{"compound": "Zn2CdSnO4", "space_group": "Imm2, No. 44", "method": "DFT (r2SCAN)", "volume [Å³ per atom]": 16.1}
{"compound": "As2Se5", "space_group": "C2/m, No. 12", "method": "r2SCAN+D3(BJ)", "density of states within about 0.2 eV of the Fermi level [states/eV per atom]": 0.045}
{"compound": "VCo7", "space_group": "P-6m2, No. 187", "method": "SevenNet-l3i5 (machine-learned potential)", "volume [Å³ per atom]": 10.8}
{"compound": "MgNb3Ir2NiIn2", "space_group": "Amm2, No. 38", "method": "DFT (r2SCAN)", "formation energy [eV per atom]": -0.30}
{"compound": "SnGeS2Se2", "space_group": "Cm", "method": "HSE06+D3", "lattice constant a [Å]": 13.80, "lattice constant b [Å]": 3.613, "lattice constant c [Å]": 6.266, "density [g/cm³]": 4.916, "mean distance to the nearest neighbour [Å]": 2.492, "β of the conventional cell [°]": 116.6}
{"compound": "Lu3Se2S", "space_group": "Immm, No. 71", "method": "PET-MAD-S 1.6 (machine-learned potential)", "remark": "without LO-TO splitting", "highest zone-center phonon frequency [cm⁻¹]": 293}
{"compound": "Zr2Pd2InP", "space_group": "I-42d, No. 122", "method": "hybrid DFT (HSE06)", "onset of strong absorption (10 per μm) [eV]": 1.448, "reflectance at 589 nm [%]": 49.18, "refractive index at 589 nm": 4.904, "extinction coefficient at 589 nm": 1.934, "refractive index at 193 nm": 1.890, "extinction coefficient at 193 nm": 2.402}
{"compound": "PbNbO3", "space_group": "Pm-3m, No. 221", "method": "DFT (LDA)", "remark": "doubtful: it includes the strain energy of another functional's geometry", "formation energy [eV per atom]": -2.31}